L12 Pt3Ag [Pm-3m, No. 221] by WC → density of states within about 0.4 eV of the Fermi level 0.904 states/eV per atom
Ta5Mo [P-3m1] by HSE06 → computed band gap 0.0 eV
tetragonal MgS [P42/mnm, No. 136] by PBEsol → computed smallest direct gap 3.284 eV
tetragonal ZnGa2Te4 [I-42m, No. 121] by v2-sregTM → computed band gap 0.7 eV [measured: ZnGa2Te4 (defect chalcopyrite (uncertain)): band gap = 1.35 eV (298 K)]
tetragonal K4H3F [I4/mmm, No. 139], (100) face, 13.7 Å slab by r2SCAN → surface energy 0.2 J/m²
MnCr2TeO8 [Cmmm], neutral Cr vacancy, 24-atom cell by r2SCAN (remark: not the ground state) → mean outward shift of the defect site's first shell of neighbours 0.101 Å, largest shift of a host atom 0.222 Å
tetragonal BaFeCoP2 [I-4m2, No. 119] by r2SCAN → volume 18 Å³ per atom
α-Zn3V2O8 by r²SCAN+D3(BJ)-ATM → formation energy -2.2 eV per atom
KAlS2 [C2/c], (001) surface, 5.1 Å film by r2SCAN (remark: doubtful: the cells may differ in a second way, such as a distortion that only some of them made, so their differences needn't come from the stated change) → ionization potential 5.2 eV
orthorhombic CrAsO4 [Pnma, No. 62], lead at the chromium position, site fraction 1/8 by OFR2 → net spin moment of the cell 20 μB, largest spin moment on one atom 2.824 μB
cubic Fe6NiGaN2 [Fm-3m, No. 225], neutral vacancy on the nickel sublattice, supercell of 40 atoms by PBEsol → density of states within about 0.4 eV of the Fermi level 0.998 states/eV per atom, spin polarisation near the Fermi level -19.22 %, net spin moment of the cell 34.14 μB, largest spin moment on one atom 1.558 μB
tetragonal CaZnPtGe2 [I-4m2, No. 119], (100) face, 8.3 Å slab by r²SCAN+SOC → density of states within about 0.2 eV of the Fermi level 0.390 states/eV per atom
trigonal NaLiBe2P2 [P-3m1, No. 164] by r2SCAN → formation energy -0.6 eV per atom
LaIrAs2, (11-20) film, about 10 Å thick (on the ordered crystal's own axes) by BLYP → work function 3.3 eV
hexagonal CaLaRh4In2 [P-6m2, No. 187], (11-20) face, 11.3 Å slab by BEEF-vdW → work function 3.8 eV
triclinic CuFeCl3Br [P1, No. 1], manganese at the iron position, site fraction 1/4 by HSE06 → computed widest gap near the Fermi level 1.425 eV, net spin moment of the cell 1 μB, largest spin moment on one atom 4.085 μB
AuCu [R-3m], (10-10) surface, 12.2 Å film by HSE06 → work function 4.7 eV
monoclinic MnZnF4 [P21/c, No. 14], (010) face, 9.6 Å slab by HSE06 (remark: not the ground state) → mean distance to the nearest neighbour 2.022 Å, distance between the film's outermost nuclei 9.320 Å, shortest distance between two atoms 1.938 Å
monoclinic Rh2Pt4In5Sn3 [Pm, No. 6] by HISS → computed band gap 0.0 eV
wurtzite CdSe [P63mc, No. 186] by HSE12s → computed widest gap near the Fermi level 1.673 eV, computed gap between filled and empty levels 1.673 eV [measured: band gap = 1.7 eV (hexagonal)]
tetragonal SrAg2Te2 [I4/mmm, No. 139], (100) face, 4.2 Å slab by HSE06 → computed smallest direct gap 1.030 eV
orthorhombic Cs2Te3 [Immm, No. 71], (100) face, 4.4 Å slab by PBEsol → ionization potential 3.5 eV
hexagonal Mo2Ga2C [P63/mmc, No. 194], silicon at the molybdenum position, site fraction 1/16 by r²SCAN+D3(BJ)-ATM → density of states within about 0.4 eV of the Fermi level 0.411 states/eV per atom
orthorhombic Sc5Sb4Se [Immm, No. 71], neutral selenium antisite on the antimony site (site 1 of 2), 30-atom cell, μi = μi(pure element) by r2SCAN → formation energy -1.3 eV